First-principles data

| Crystal | Symmetry | System | Theory | Remark | Result |
|---|---|---|---|---|---|
| SnF4 (bulk) | I4/mmm | etch reaction SnF4(s) + pyridine(g) → SnF4(py)(g) (py = pyridine) | HSE06-D3(BJ)//r²SCAN+rVV10 | only r2SCAN+rVV10 has a lab check's verdict | total reaction energy per atom removed 0.41 eV |
| β-N4Si3 | - | Al_Si–V_N center, charge +1, spin 1/2, on the N site with 3 Si at a mean 1.73 Å, about Cs symmetry, nucleus: Al with 3 N at 1.77 Å, part of the defect, 3.46 Å from the atom with the most spin | DD-PBE0 on HSE06 geometries | this charge is never the stable one | ²⁷Al quadrupolar coupling constant 30.4 MHz; Voronoi spin population of the atom 0.089 electrons |
| alpha-GaN | - | Ca_Ga, charge -1, atom: Ga with 4 N at 1.88 to 1.96 Å, 3.2 Å from the defect | r2SCAN meta-GGA | - | ground-state Bader charge of Ga 1.61 e; change in Ga Bader charge relative to the perfect crystal 0.00 e |
| adsorbed rhodium cluster of 6 atoms on single-layer MoTe2 | - | unreacted adsorbed state | r²SCAN+rVV10 | this method missed its lab check; rests on an intact structure that is metastable against reacting with the surface; the flat form isn't level | energy of the heaped or upright form less the flat-lying form -0.87 eV |